Computed values

At the GGA-PBEsol level, tetragonal P42/nmc Hf0.5Zr0.5O2 with N occupying 3.12% of anion sites and compensating V_O on 1.56% of O sites (Hf16Zr16O61N2 SQS supercell, one configuration, matched to the polar phase's (001) plane at 0% biaxial strain, own lowest-energy orientation) (remark: not checked against measurements) shows a max(a_pc, b_pc, c_pc) of 5.239 Å.

At the HSE level, C on Si's site next to Hf on Si's site in α-quartz SiO2 in P3221 (charge +1, spin 1/2, about C1 symmetry, nucleus: O with 1 C at 1.30 Å and 1 Si at 1.69 Å, 2.74 Å from the atom with the most spin) shows a PAW-sphere p spin population of the atom of 0.009 electrons.

According to LDA on PBEsol geometries, randomly distributed Cu_Si substitutional defects in NiSi2 in Fm-3m, No. 225 (concentration 4% on the silicon sublattice, 2.9 per 100 sites overall) has a N(E_F) of 0.28 states/(eV atom).

At the HSE level, a pair made of Sc at the Mg position and a vacancy on the Mg sublattice in MgO (charge +2, spin 3/2, about C2v symmetry, nucleus: Mg with 6 O at 2.01 to 2.24 Å, 2.24 Å from the atom with the most spin, mean of 2 alike) shows a ²⁵Mg quadrupolar coupling constant C_Q of 5.72 MHz, an EFG asymmetry (V_xx − V_yy)/V_zz of 0.04, a N↑ − N↓ in the atom's Voronoi cell of 0.007 electrons, a N_s↑ − N_s↓ in the atom's PAW sphere of -0.002 electrons, a PAW-sphere p spin population of the atom of 0.001 electrons and an atomic d spin population ρ_d (PAW sphere) of 0.002 electrons.

At the HSE level, Ir at the Al position in alpha-Al2O3 (charge +2, spin 1, about C1 symmetry, nucleus: O with 3 Al at 1.88 to 2.04 Å and 1 Ir at 1.93 Å, 1.93 Å from the atom with the most spin) shows an oxygen-17 hyperfine interaction tensor eigenvalue closest to zero of 4.46 MHz, an intermediate-magnitude principal value of the ¹⁷O hyperfine tensor of 5.54 MHz, a largest-magnitude principal value of the ¹⁷O hyperfine tensor of -28.5 MHz and an A_iso^core(¹⁷O) of 8.46 MHz.

At the rev-vdW-DF2 level, the reaction MoH2(EtCp)2* → MoH2(EtCp)* + (EtCp)* on Mo(110) precovered with 1.7 (EtCp) per nm² (1.75 nm² surface supercell) (remark: this method missed its lab check on clean surfaces' barriers; only an estimate, as no saddle converged) shows a transition-state level on the energy profile, with the gas-phase reactant as zero of -3.20 eV and a change in apparent activation energy relative to the clean surface, both measured from the gas phase of 1.21 eV.

At the DD-PBE0 on r2SCAN geometries level, Fe interstitial in a-InGaZnO4 (charge +3, Fermi level at the gap centre, ⟨lowest-energy site⟩ averaged over the simulation cells) (remark: not checked against measurements; a learned potential made the glass) shows a solution energy relative to an isolated Fe atom of -7.37 eV.

According to GGA-PBEsol, the band of the rock of CH3 bonded to N (the highest in wavenumber of 3 such; one mode per cell) at the reacting site after the step SiMe3(NMe2) → SiMe3* + NMe2* on adsorbate-free (-111) face of monoclinic-phase ZrO2 (1.3 nm² supercell) (remark: such values missed their lab check in r2SCAN+rVV10; the product may have lower forms) has a harmonic frequency of 1153 cm-1.

According to HSE, an O vacancy holding one H (charge 0; as H on metal; the missing O was bonded to 1 Ga and 3 Zn; nearest metals Ga at 1.7 Å, Zn at 2.0 Å, Zn at 2.8 Å, Zn at 3.1 Å and Ga at 3.5 Å) in Ga-Zn-O in the amorphous phase (Ga:Zn at. ratio 1:2) (remark: not checked against measurements; a learned potential made the glass; the structure isn't a minimum in HSE06; it may ionize in a larger cell) has a ΔE vs. the mean of the q+1 and q−1 charge states (state q never stable if ΔE > 0) of 0.78 eV.

At the r2SCAN+rVV10 level, the reaction O-H* + SiBr4 → O-SiBr3* + HBr (first ligand exchange) on hydroxylated monoclinic HfO2(-111), with 2.3 terminal OH and 2.3 bridging OH per nm² (1.31 nm² cell) (remark: other bonds change too) shows a highest occupied orbital energy E_HOMO of the reacted slab (vacuum level at zero, any gaseous product desorbed) of -6.78 eV, an E_LUMO − E_vac of the slab after reaction, with any gaseous byproduct removed of -2.17 eV and a change in outward dipole moment per cell from the pre-reaction to the post-reaction surface (any gaseous product removed) of 0.15 e Å.

According to r2SCAN+rVV10, the etch step (*Si)2(*SiH)SiH + F2(g) → (*Si)(*SiH)SiHF + *SiF (F2 breaking the Si-Si back bond; doped with As; As in place of a subsurface Si, two bonds from the site) on Si(100)-(2×1), with one H on each dimer atom (1.18 nm² cell) (remark: a state is metallic, and so sensitive to the k-mesh; for very heavy doping, and the dopant's effect is uncertain by about 0.1 eV) has a ZPE correction to the reaction energy (separated reactants → product) of 0.08 eV.

According to optB88-vdW//rev-vdW-DF2, CH_ads + O_ads → OH_ads + C_ads on the (100) surface of iridium (remark: the same calculation in rev-vdW-DF2 missed its lab check) has an E_a relative to separately adsorbed reactants of 1.44 eV.